We ran r2SCAN+rVV10 on orthorhombic zinc cobalt sulfide (ZnCo₄S₅) (space group Cmc2₁) and found that its formation energy is -0.55 eV/atom.

When Li4CaTe3 (space group R-3m) is calculated with GGA-PBE, the net magnetic moment is 0.00 μB/atom.

We ran HSE on monoclinic lithium molybdenum oxide (Li₂Mo₂O₇) (space group C2) and found that its computed least direct gap is 5.47 eV.

When monoclinic MgS₂O₇ (space group P2₁/c) is calculated with r²SCAN, the density is 2.57 g/cm³, the energy above competing phases is -69 meV/atom and the cohesive energy is 4.54 eV/atom.

We ran r²SCAN on tetragonal strontium europium ruthenium arsenide (SrEuRu₄As₄) (space group P4/mmm) and found that its bulk modulus is 84 GPa.

When tetragonal BaCuSi₂O₆ (space group P4/mmm) is calculated with r2SCAN+rVV10, the largest atomic moment is 0.67 μB, the magnetisation is 0.00 T and the lead of parallel spins over the best other order is -8.3 meV per magnetic atom.

When CsPd3Bi4Sb (space group P6mm) (no spin) is calculated with r²SCAN, the volume is 30.7 Å³/atom.

We ran r²SCAN on ZrTiTaB6 (space group P6mm) and found that its formation energy is -0.96 eV/atom.

We ran GGA-PBEsol on half-Heusler LiInSn and found that its net magnetic moment is 0.00 μB/atom.

When triclinic CH₁₀O₄N₂S₂ (space group P1) (non-spin-polarized) is calculated with r2SCAN+D4, the density is 1.68 g/cm³.

When hexagonal GdSiB (space group P6̄m2) is calculated with GGA-PBE, the shear modulus is 108 GPa and the Young's modulus is 252 GPa.

We ran r²SCAN on tetragonal copper cadmium oxide (CuCdO₂) (space group I4/mcm) and found that its computed band gap is 0.78 eV.

When monoclinic Li₁₁Ga₃ intermetallic (space group P2/m) is calculated with GGA-PBE, the density is 2.05 g/cm³, the energy above competing phases is 7 meV/atom, the cohesive energy is 2.02 eV/atom and the states at Fermi level is 0.35 per eV per atom.

We ran r2SCAN+rVV10 on trigonal lithium cadmium iodide (LiCdI₃) (space group P3̄m1) and found that its energy above competing phases is 60 meV/atom.

When triclinic VB₃O₆ (space group P1̄) is calculated with r2SCAN+U, the energy above competing phases is 54 meV/atom.

We ran r2SCAN+rVV10 on rhombohedral thallium barium telluride (Tl₄BaTe₃) (space group R3̄m) and found that its density is 7.55 g/cm³, its energy above competing phases is 22 meV/atom and its cohesive energy is 3.16 eV/atom.

We ran r²SCAN on cubic Mn₂TaSn intermetallic (space group Fm3̄m) and found that its density is 10.47 g/cm³, its cohesive energy is 4.47 eV/atom and its states at Fermi level is 0.346 per eV per atom.

We ran PBEsol+DMFT at 600 K with a fixed double counting, paramagnetic on monoclinic VCoNi₅ intermetallic (space group Cm) (double counting: fixed, kelvin: 600) and found that its paramagnet's gap by DMFT is 0.0 eV, its mass enhancement by DMFT is 1.8, its electronic heat capacity coefficient γ by DMFT, per formula unit is 34.0 mJ/(mol K²), its paramagnet's largest lasting local moment along one axis by DMFT is 0.8 μB and its largest instantaneous local moment along one axis by DMFT is 1.90 μB.

We ran r²SCAN on ThFe5 (space group P6/mmm) and found that its formation energy is 0.02 eV/atom.

In the lab, Tl2SiF6 (Fm-3m) shows a density of 5.72 g/cm³. We ran r2SCAN0 on cubic Tl₂SiF₆ (space group Fm3̄m) and found that its computed least direct gap is 7.17 eV, its density is 6.04 g/cm³ and its energy above competing phases is -60 meV/atom.

We ran r2SCAN linear response on Sr2CuO2I2 (space group I4/mmm) and found that its mean-field Néel temperature by linear response is 384 K.

When tetragonal potassium yttrium fluoride (KYF₄) (space group I4₁/amd) is calculated with HSE, the computed band gap is 9.35 eV.

We ran HSE on tetragonal silver cadmium aluminum telluride (AgCd₂AlTe₄) (space group I4̄2m) and found that its formation energy is -0.55 eV/atom.

When monoclinic lithium chromium vanadium oxide (Li₂CrV₃O₈) (space group C2/m) is calculated with r2SCAN+U, the capacity on filling it with Mg is 144 mAh/g and the mean voltage of filling it with Mg is 1.50 V.

When tetragonal lanthanum platinum oxide (La₂PtO₄) (space group I4/mmm) is calculated with HSE, the computed band gap is 0.77 eV.

We ran GGA-PBE on cubic barium palladium silicide (BaPdSi) (space group P2₁3) and found that its computed band gap is 0.00 eV.

We ran r2SCAN+U on orthorhombic lanthanum yttrium nickel oxide (LaYNiO₄) (space group Cmc2₁) and found that its density is 6.40 g/cm³ and its energy above competing phases is 91 meV/atom.

When NaCrCl3 (space group C2/c) is calculated with r2SCAN+U, the density is 2.66 g/cm³.

When orthorhombic Mn₃PtZn intermetallic (space group P2₁2₁2₁) is calculated with r²SCAN, the largest atomic moment is 4.00 μB, the magnetisation is 0.00 T, the size of the spin polarisation at Fermi level is 0.0 % and the lead of parallel spins over the best other order is -120 meV per magnetic atom.

When rhombohedral cobalt iron chromium oxide (CoFe₂CrO₆) (space group R3) is calculated with r2SCAN+U, the largest atomic moment is 3.89 μB, the magnetisation is 0.36 T and the lead of parallel spins over the best other order is -137 meV per magnetic atom.

When CdCl2-type CdBr2 (space group R-3m) is calculated with r2SCAN+D4, the net magnetic moment is 0.00 μB/atom.

When BaSrP2Se6 (space group P21) is calculated with HSE, the computed least direct gap is 3.19 eV.